Computed values

Task: estimate the HSE06 result for Ba3ZnP2O (P4/mmm) (at 3 GPa).
Answer: volume 29.2 Å³/atom